{"compound": "potassium niobium oxide", "space_group": "Pm-3m", "system": "-1.6% [111] uniaxial strain", "method": "DFT-PBEsol", "remark": "doubtful", "directional harmonic mean hole mass ⟨1/m_h*⟩⁻¹ [m_0]": 1.483}
{"compound": "beta-Sc3LaB4O12", "space_group": "R32", "method": "DFT-PBEsol", "directional harmonic mean hole mass ⟨1/m_h*⟩⁻¹ [m_0]": 1.583}
{"compound": "ScLuO2I2", "space_group": "P4mm", "method": "PBE+D3(BJ)", "directional harmonic mean hole mass ⟨1/m_h*⟩⁻¹ [m_0]": 0.628, "G_Hill [GPa]": 25.23, "isotropic Young's modulus in the Voigt–Reuss–Hill (VRH) scheme [GPa]": 62.73, "second-order elastic constant C11 [GPa]": 151.7, "second-order elastic constant C12 [GPa]": 33.97}
{"compound": "ordered AlAs0.25Sb0.75", "space_group": "R3m", "method": "DFT (LDA)", "directional harmonic mean hole mass ⟨1/m_h*⟩⁻¹ [m_0]": 0.218, "G_Hill [GPa]": 34.06, "isotropic Young's modulus in the Voigt–Reuss–Hill (VRH) scheme [GPa]": 85.82, "second-order elastic constant C11 [GPa]": 110.2, "second-order elastic constant C12 [GPa]": 36.54}
{"compound": "LiBSiO4", "space_group": "I-4", "method": "DFT-PBE", "directional harmonic mean hole mass ⟨1/m_h*⟩⁻¹ [m_0]": 2.322}
{"compound": "HgZn7SeTe7", "space_group": "Pm", "method": "rSCAN", "directional harmonic mean hole mass ⟨1/m_h*⟩⁻¹ [m_0]": 0.270}
{"compound": "HfLa2PbO6", "space_group": "P2_1/c", "method": "DFT (r2SCAN)", "remark": "doubtful", "directional harmonic mean hole mass ⟨1/m_h*⟩⁻¹ [m_0]": 0.948}
{"compound": "ordered Zr0.6Ti0.4O2", "space_group": "C2/m", "method": "DFT (LDA)", "directional harmonic mean hole mass ⟨1/m_h*⟩⁻¹ [m_0]": 0.962}
{"compound": "polar orthorhombic hafnia", "space_group": "Pca2_1", "method": "rev-vdW-DF2", "directional harmonic mean hole mass ⟨1/m_h*⟩⁻¹ [m_0]": 1.794}
{"compound": "Zn3SiGe2N6", "space_group": "C2/m", "method": "revTPSS", "remark": "doubtful", "directional harmonic mean hole mass ⟨1/m_h*⟩⁻¹ [m_0]": 0.642}
{"compound": "HfSn2S5Se", "space_group": "P3m1", "method": "PBE+D3(BJ)", "directional harmonic mean hole mass ⟨1/m_h*⟩⁻¹ [m_0]": 0.573}
{"compound": "aluminium arsenate", "space_group": "I-4", "system": "(001)-plane biaxial strain: -1.6%", "method": "DFT-PBEsol", "remark": "doubtful", "directional harmonic mean hole mass ⟨1/m_h*⟩⁻¹ [m_0]": 6.155}
{"compound": "cubic SrHfO3", "space_group": "Pm-3m", "method": "TASK", "remark": "doubtful", "directional harmonic mean hole mass ⟨1/m_h*⟩⁻¹ [m_0]": 1.323}
{"compound": "TiZr2HfO8", "space_group": "C222", "system": "(001)-plane biaxial strain: -1%", "method": "DFT (LDA)", "remark": "doubtful", "directional harmonic mean hole mass ⟨1/m_h*⟩⁻¹ [m_0]": 2.514}
{"compound": "Zn3CdSe3Te", "space_group": "Pmm2", "system": "+3.6% [010]/[100] shear strain", "method": "DFT-PBE", "directional harmonic mean hole mass ⟨1/m_h*⟩⁻¹ [m_0]": 0.182, "strain energy [meV/atom]": 1.521, "τ [GPa]": 0.509}
{"compound": "Al6MoO12", "space_group": "R-3", "system": "+2.25% shear strain between [11-20] and [1-100]", "method": "DFT (r2SCAN)", "remark": "doubtful", "directional harmonic mean hole mass ⟨1/m_h*⟩⁻¹ [m_0]": 1.015}